DFT results

r2SCAN+DMFT at 600 K with a fixed double counting predicts that half-Heusler VCoSb has a sensitivity of the electrical resistivity to a factor-of-ten decrease in the assumed scattering rate of 32 %, a DMFT-calculated S²/ρ in the PM phase at 600 K of 11.3 μW/(cm K²) and a paramagnetic DMFT electronic thermal conductivity at 600 K of 4.8 W m-1 K-1. r2SCAN+DMFT at 600 K with a fixed double counting gives TaFeB3 [Cmcm] a sensitivity of the electrical resistivity to a factor-of-ten decrease in the assumed scattering rate of 62 %. r2SCAN+DMFT at 600 K gives Ni6O7 [R-3] (double counting: following, bands: r2scan, kelvin: 600) a sensitivity of the electrical resistivity to a factor-of-ten decrease in the assumed scattering rate of 6 %, a DMFT-calculated S²/ρ in the PM phase at 600 K of 0.1 μW/(cm K²) and a paramagnetic DMFT electronic thermal conductivity at 600 K of 4.2 W m-1 K-1. r2SCAN+DMFT at 600 K with a fixed double counting predicts that TbWFe11 [Imm2] has a sensitivity of the electrical resistivity to a factor-of-ten decrease in the assumed scattering rate of 7 % and a paramagnetic DMFT electronic thermal conductivity at 600 K of 15.2 W m-1 K-1. r2SCAN+DMFT at 600 K with a fixed double counting gives NdFe5Ga7 [Imm2] a sensitivity of the electrical resistivity to a factor-of-ten decrease in the assumed scattering rate of 6 %, a DMFT-calculated S²/ρ in the PM phase at 600 K of 0.4 μW/(cm K²) and a paramagnetic DMFT electronic thermal conductivity at 600 K of 9.4 W m-1 K-1. PBEsol+DMFT at 600 K with a fixed double counting predicts that Mn3Os13 [Amm2] (double counting: fixed, bands: pbesol, kelvin: 600) has a sensitivity of the electrical resistivity to a factor-of-ten decrease in the assumed scattering rate of 42 %, a DMFT-calculated S²/ρ in the PM phase at 600 K of 1.8 μW/(cm K²) and a paramagnetic DMFT electronic thermal conductivity at 600 K of 66.6 W m-1 K-1. r2SCAN+DMFT at 600 K with a fixed double counting predicts that CaMnSb2 [P4/nmm] has a sensitivity of the electrical resistivity to a factor-of-ten decrease in the assumed scattering rate of 75 %. r2SCAN+DMFT at 600 K with a fixed double counting gives Mn2Ga5 [P4/mbm] a sensitivity of the electrical resistivity to a factor-of-ten decrease in the assumed scattering rate of 2 %, a DMFT-calculated S²/ρ in the PM phase at 600 K of 0.1 μW/(cm K²) and a DMFT electronic thermal conductivity κ_e at 600 K of 9 W m-1 K-1. r2SCAN+DMFT at 600 K with a fixed double counting gives Mn7Fe [Im-3m] a sensitivity of the electrical resistivity to a factor-of-ten decrease in the assumed scattering rate of 4 %, a DMFT-calculated S²/ρ in the PM phase at 600 K of 0.1 μW/(cm K²) and a paramagnetic DMFT electronic thermal conductivity at 600 K of 13.0 W m-1 K-1. r2SCAN+DMFT at 600 K with a fixed double counting gives ZrFeCo [Imma] a sensitivity of the electrical resistivity to a factor-of-ten decrease in the assumed scattering rate of 39 % and a paramagnetic DMFT electronic thermal conductivity at 600 K of 15.7 W m-1 K-1. r2SCAN+DMFT at 600 K with J = 0.2 eV and a fixed double counting predicts that Co7Ni6 [R-3m] (j: 0.2, double counting: fixed, bands: r2scan, kelvin: 600) has a sensitivity of the electrical resistivity to a factor-of-ten decrease in the assumed scattering rate of 39 % and a paramagnetic DMFT electronic thermal conductivity at 600 K of 35.8 W m-1 K-1. r2SCAN+DMFT at 600 K with no U on the anions and a fixed double counting gives FeCoP [Pnma] (double counting: fixed, bands: r2scan, kelvin: 600) a sensitivity of the electrical resistivity to a factor-of-ten decrease in the assumed scattering rate of 6 % and a paramagnetic DMFT electronic thermal conductivity at 600 K of 6.8 W m-1 K-1. r2SCAN+DMFT at 600 K with a fixed double counting predicts that Tc8Co [I4/mmm] has a sensitivity of the electrical resistivity to a factor-of-ten decrease in the assumed scattering rate of 68 %. r2SCAN+DMFT at 600 K with a fixed double counting gives FeNi7 [Fm-3m] a sensitivity of the electrical resistivity to a factor-of-ten decrease in the assumed scattering rate of 30 % and a paramagnetic DMFT electronic thermal conductivity at 600 K of 29.0 W m-1 K-1. r2SCAN+DMFT at 600 K with J = 0.5 eV and a fixed double counting gives MnCoGa [I4mm] (j: 0.5, double counting: fixed, bands: r2scan, kelvin: 600) a sensitivity of the electrical resistivity to a factor-of-ten decrease in the assumed scattering rate of 18 %, a DMFT-calculated S²/ρ in the PM phase at 600 K of 0.0 μW/(cm K²) and a paramagnetic DMFT electronic thermal conductivity at 600 K of 12.7 W m-1 K-1. PBEsol+DMFT at 300 K gives Sr2MnRuO6 [I4/m] (double counting: following, bands: pbesol, kelvin: 300) a sensitivity of the electrical resistivity to a factor-of-ten decrease in the assumed scattering rate of 17 % and a paramagnetic DMFT electronic thermal conductivity at 300 K of 0.6 W m-1 K-1. r2SCAN+DMFT at 600 K with U = 4.9 eV and a fixed double counting predicts that Ti5VFe4 [P4/mmm] (u: 4.9, double counting: fixed, bands: r2scan, kelvin: 600) has a sensitivity of the electrical resistivity to a factor-of-ten decrease in the assumed scattering rate of 83 %. r2SCAN+DMFT at 600 K with a fixed double counting predicts that Co3Ir [Pm-3m] has a sensitivity of the electrical resistivity to a factor-of-ten decrease in the assumed scattering rate of 61 %.